r²SCAN ΔSCF on r²SCAN+rVV10 geometries gives an F atom (bonded to Si of the surface; one of 2 alike) of reacted SF6 (split into F4S (with no bond to the surface) and 2 × F (on Si)) on Si(100)-(2×1) with the dangling bond of every dimer atom saturated by one H (coverage 0.85 per nm²) (remark: its lab check passed, but had no case like this; other products may be lower) a core-level F 1s binding energy (from the vacuum level of the adsorbate-free surface, calibrated to one measured line) of 690.76 eV.
HSE06 ΔSCF on r²SCAN+rVV10 geometries gives an F atom (bonded to Al of the surface) of reacted CF2 (split into CF (on Al and O) and F (on Al)) on bare α-Al2O3(0001) (coverage 0.73 per nm²) (remark: its lab check passed, but had no case like this; other products may be lower) a core-level F 1s binding energy (from the vacuum level of the adsorbate-free surface, calibrated to one measured line) of 689.60 eV.